Calculated properties

| Crystal | System | Method | Remark | Result |
|---|---|---|---|---|
| AlMe2(OiPr) adsorbed on fluorinated wurtzite ZnO(10-10), with 11.9 F per nm² | non-dissociative adsorption, θ = 0.75 nm⁻² | r²SCAN+rVV10 | not checked against measurements; counts from the monomer, though the vapour can be largely dimers; the surface is metastable, as it has a lower form; at best metastable, as a reacted form is lower in r2SCAN+rVV10; a bond of the surface opens | adsorption energy (negative if bound) -2.67 eV |
| germanium-I | C_Ge–F_i, at the measured lattice, charge -1, atom: F with 4 Ge at 2.11 to 2.58 Å and 1 C at 2.67 Å, part of the defect | HSE06 ΔSCF on r²SCAN geometries | such values missed their lab check, which had only other elements; one k-point can split like atoms by about 0.3 eV | core-level F 1s binding-energy shift (relative to interstitial F at charge -1) 0.82 eV |
| Mo adatom on Mo(111) (bcc) | bigger slab supercell, 135 atomic sites, without reconstruction | RPBE | the same calculation in r2SCAN missed its lab check; this ideal face wouldn't be stable in equilibrium | migration barrier 1.89 eV |
| amorphous Si3N4, surface groups: 4.3 NH2/nm² + 4.3 NH/nm² | reaction NMe3 → C3H9N* (in which the surface's N-Si bond parts; NMe3 = trimethylamine), 1.16 nm² slab cell, gas phase at 10 Pa | transition-state theory on rev-vdW-DF2//r²SCAN+rVV10 | this method missed its lab check on sticking probabilities; its edge-sharing tetrahedra may be unusually reactive; one patch of a glass that a learned potential made; other bonds change too; the product can fall back, so it assumes a further step that takes 1 s; the slab has a lower form | log10 of the net rate per site in s⁻¹, ignoring competing reactions (150 °C) -10.7; log10 of the net rate per site in s⁻¹, ignoring competing reactions (250 °C) -10.9; log10 of the net rate per site in s⁻¹, ignoring competing reactions (350 °C) -11.3; log10 of the net rate per site in s⁻¹, ignoring competing reactions (450 °C) -11.6 |